Simulation summary

Compound; Space group; Functional; Lattice constant a [Å]; Lattice constant c [Å]; Density [g/cm³]; Mean distance to the nearest neighbour [Å]
Co2Ag2AlAs; P3m1; DFT-PBE; 4.042; 6.516; 7.846; 2.434